First-principles data

Calculations on tetragonal V2Co2Zn [P4/mbm] with r2SCAN meta-GGA yield a formation enthalpy of 0.0 eV per atom.

Calculations on Sc4InSe6 [Cmcm] with r2SCAN meta-GGA yield a formation enthalpy of -1.7 eV per atom.

With r2SCAN meta-GGA, we obtain for rhombohedral SrTiO3 [R-3] a formation enthalpy of -3.3 eV per atom. Experiment gives SrTiO3 (Pm-3m) a formation enthalpy of -1672.4 kJ/mol (298 K).

Calculations on monoclinic AgVO(AsO4) [P21/c] with r2SCAN+U yield a formation enthalpy of -1.6 eV per atom.